{"compound": "VAl", "space_group": "P21/m", "method": "r2SCAN", "absolute value of eQV_zz/h at the aluminum nucleus [MHz]": 3.94, "maximum aluminum nuclear quadrupole resonance (NQR) frequency [MHz]": 1.10}